With optB88-vdW//rev-vdW-DF2, we obtain for OH adsorbed on Si-terminated CoSi2(111) (remark: the same calculation in rev-vdW-DF2 missed its lab check) a formation energy (against H2O(g) and H2(g)) of -0.76 eV.

With DD-PBE0, we obtain for F occupying the oxygen site in amorphous 3:1:2 In-Ga-Zn oxide (at an O site originally bonded to Zn at 1.94 Å, Ga at 1.95 Å, Zn at 2.06 Å, In at 2.24 Å, Fermi level at the conduction band minimum, against ½F2 and ½O2) (remark: a learned potential made the glass; not checked against measurements; one site in one model; may include the glass's own relaxation; includes a lasting rearrangement of the glass) a formation energy (charge -1) of 1.96 eV.

With HSE06 (relaxed in HSE06), we obtain for N on O's site in amorphous In-Ga-Zn oxide (In:Ga:Zn = 1:1:4) (at an O site originally bonded to Zn at 1.94 Å, Zn at 1.99 Å, Zn at 2.01 Å, Zn at 2.02 Å, Fermi level at the conduction band minimum, against ½N2 and ½O2) (remark: a learned potential made the glass; not checked against measurements, and a related check on crystals missed; one site in one model; may include the glass's own relaxation; includes a lasting rearrangement of the glass) a formation energy (charge +1) of 5.28 eV.

With hybrid DFT (HSE06), we obtain for interstitially incorporated H close to where the Al₂O₃ film meets the 4H-SiC(0001) substrate (2.5 Å into the 4H-SiC from interface 1, the Si face, (0001), of 4H-SiC against Al2O3, bonded to 1 C + 1 Si at charge +1, bonded to 3 Si at charge -1, Fermi level at the VBM of 4H-SiC, against H2 molecules) (remark: one site in one model; not checked against measurements) a formation energy (charge 0) of 2.99 eV and a formation energy (charge -1) of 4.28 eV.

With HSE06 (relaxed in HSE06), we obtain for one excess H2O in molecular or dissociated (2 OH) form in a-InGaZnO₄ with its density lowered to 4.75 g/cm³ (at a site beside a void where it rests at charge 0 as two hydroxyls, with O bonded to Zn at 2.00 Å, In at 2.30 Å, In at 2.51 Å, and O bonded to Zn at 2.01 Å, In at 2.19 Å, Fermi level at the conduction band minimum, against water vapour) (remark: a learned potential made the glass; not checked against measurements, and a related check on crystals missed; without dispersion; one site in one model) a formation energy (charge 0) of -0.90 eV.

Calculations on NH adsorbed on Si/Ti-terminated Ti5Si3(0001) with RPBE//rev-vdW-DF2 (remark: the same calculation in rev-vdW-DF2 missed its lab check; its magnetic state may differ from rev-vdW-DF2's; the program warned about an electronic state) yield a formation energy (against NH3(g) and H2(g)) of -1.42 eV.

Calculations on MoNF3 adsorbed on Mo/N-terminated β-Mo2N(001) with RPBE//rev-vdW-DF2 (remark: the same calculation in rev-vdW-DF2 missed its lab check) yield a formation energy (against Mo(s), HF(g), NH3(g) and H2(g)) of -2.93 eV.

Calculations on RuO(dmpd) adsorbed on Ru(0001) (dmpd: 2,4-dimethylpentadienyl) with rev-vdW-DF2 (remark: this method missed its lab check) yield a formation energy (against Ru(s), CH4(g), H2O(g) and H2(g)) of 5.21 eV.

Calculations on SiF2N(CH3)2 adsorbed on Si-terminated Mo3Si(110) with optB88-vdW//rev-vdW-DF2 (remark: the same calculation in rev-vdW-DF2 missed its lab check) yield a formation energy (against CH4(g), NH3(g), SiH4(g), HF(g) and H2(g)) of -2.89 eV.

With hybrid DFT (HSE06), we obtain for interstitial oxygen in amorphous indium gallium zinc oxide (In:Ga:Zn = 2:3:1) (at a site where it rests at charge 0 as a peroxide ion, with O bonded to Ga at 2.06 Å, Ga at 2.24 Å, In at 2.28 Å, and O bonded to In at 2.19 Å, In at 2.45 Å, Fermi level at the conduction band minimum, against ½O2) (remark: a learned potential made the glass; not checked against measurements, and a related check on crystals missed; one site in one model) a formation energy (charge 0) of 0.29 eV and a formation energy (charge -2) of -1.04 eV.

With rev-vdW-DF2, we obtain for CH₃N(CH)CH/Ir(111) (remark: this method missed its lab check) a formation energy (against CH4(g), NH3(g) and H2(g)) of 2.36 eV.

With r2SCAN+rVV10//rev-vdW-DF2, we obtain for Ti(N(CH3)2)2Cl adsorbed on Si-terminated C49-TiSi2(021) (axes a < c < b) (remark: the same calculation in rev-vdW-DF2 missed its lab check) a formation energy (against Ti(s), CH4(g), NH3(g), HCl(g) and H2(g)) of -0.45 eV.

With rev-vdW-DF2, we obtain for CCOH/Rh(211) (remark: this method missed its lab check) a formation energy (against CH4(g), H2O(g) and H2(g)) of 2.04 eV.

With hybrid DFT (HSE06), we obtain for interstitial molecular N₂ in amorphous In-Ga-Zn-O with In:Ga:Zn of 3:2:1 (site next to a void, relaxing at q = 0 to an N₂ molecule with no N–metal bonds, Fermi level at the CBM, referenced to gas-phase N₂) (remark: a learned potential made the glass; not checked against measurements; without dispersion; one site in one model) a formation energy (charge 0) of 2.11 eV.

With HSE06 (relaxed in HSE06), we obtain for substitutional Cl on the O site in amorphous In-Zn-O (In:Zn = 5:1) (mean over sites, EF = Ec, versus ½Cl₂ and ½O₂) (remark: a learned potential made the glass; not checked against measurements; some sites trap no further electrons) a formation energy (charge +1) of 0.89 eV.

Calculations on BHOH adsorbed on Mo(321) with optB88-vdW//rev-vdW-DF2 (remark: the same calculation in rev-vdW-DF2 missed its lab check) yield a formation energy (against BH3(g), H2O(g) and H2(g)) of -3.15 eV.

With r2SCAN+rVV10//rev-vdW-DF2, we obtain for SiF₃ adsorbed on Si-terminated MnP-type RhSi(011) (axes b < a < c) (remark: the same calculation in rev-vdW-DF2 missed its lab check) a formation energy (against HF(g), SiH4(g) and H2(g)) of -5.19 eV.

With HISS, we obtain for F on O's site in amorphous Ga-Zn oxide (Ga:Zn = 1:1) (at an O site originally bonded to Ga at 1.89 Å, Zn at 1.94 Å, Zn at 1.97 Å, Zn at 2.05 Å, Fermi level at the conduction band minimum, against ½F2 and ½O2) (remark: a learned potential made the glass; not checked against measurements; one site in one model; includes a lasting rearrangement of the glass) a formation energy (charge +1) of 0.65 eV and a formation energy (charge -1) of -0.33 eV.

With r2SCAN+rVV10//rev-vdW-DF2, we obtain for AlH2 adsorbed on Al-terminated Al3Ti(110) (remark: the same calculation in rev-vdW-DF2 missed its lab check) a formation energy (against Al(s) and H2(g)) of -0.40 eV.

Calculations on Ti(C₂H₄)Br₃ on the γ-TiAl(110) surface terminated by Al with RPBE//rev-vdW-DF2 (remark: the same calculation in rev-vdW-DF2 missed its lab check) yield a formation energy (against Ti(s), HBr(g), CH4(g) and H2(g)) of -2.26 eV.

Calculations on C on Si's site near the interface of SiO2 on 4H-SiC(1-100) (2.0 Å into the 4H-SiC from interface 1, at a site bonded to 4 C, Fermi level at the VBM of 4H-SiC, against graphite and Si) with HISS (remark: one site in one model; includes a wider rearrangement of the stack; not checked against measurements) yield a formation energy (charge +2) of 4.93 eV.

Calculations on interstitial oxygen in amorphous indium gallium zinc oxide (In:Ga:Zn = 1:3:2) (at a site where it rests at charge 0 as a peroxide ion, with O bonded to Ga at 1.87 Å, Zn at 2.07 Å, and O bonded to In at 2.19 Å, In at 2.25 Å, Fermi level at the conduction band minimum, against ½O2) with DD-PBE0 (remark: a learned potential made the glass; not checked against measurements, and a related check on crystals missed; a single hole may be bound too weakly; one site in one model) yield a formation energy (charge -1) of -0.14 eV.

With optB88-vdW//rev-vdW-DF2, we obtain for Cp adsorbed on Ni/Si-terminated NiSi(111) (remark: the same calculation in rev-vdW-DF2 missed its lab check) a formation energy (against CH4(g) and H2(g)) of 4.32 eV.

Calculations on CH3N(C)CH2CH(CH2)O adsorbed on Ni(111) with r2SCAN+rVV10//rev-vdW-DF2 (remark: the same calculation in rev-vdW-DF2 missed its lab check) yield a formation energy (against CH4(g), NH3(g), H2O(g) and H2(g)) of 5.51 eV.